{"formula": "low-density amorphous InGaZnO4 (5.53 g/cm³)", "case": "O atom (bonded to 3 In and 1 Zn at 1.98 to 2.32 Å), defect-free, melt-quenched sample 4", "xc": "HSE06 on r2SCAN geometries", "remark": "such values missed their lab check; a learned potential made the glass", "quadrupole coupling C_Q of ¹⁷O [MHz]": -2.60}